Compound & Space group & Functional & Remark & ΔE_f [eV per atom] \\
\hline
HgPb₃Se₄ & P4/mmm & HSE06 & doubtful: it includes the strain energy of another functional's geometry & -0.46 \\
Al₂OSc₆ & Fm3̄m & PBEsol & - & -0.95 \\
CoO₆Sr₂U & Fm3̄m & r²SCAN & - & -2.86 \\
Sc2Rh4Zn2B & I4/mmm & r²SCAN & - & -0.78 \\
Sr2Ni4Mg3Zn3 & P2/m & OFR2 & - & -0.14 \\
BCo₂ & I4/mcm & LDA & doubtful: it includes the strain energy of another functional's geometry & -0.29 \\
AlBa₂O₆W & Fm3̄m & rSCAN & - & -2.95 \\
KMn3O6 & C2/m & r²SCAN & - & -2.08 \\